tetragonal Sn₃PtBa (space group I4mm)
functional: r2SCAN+rVV10
total magnetic moment per atom: 0.0 μ_B/atom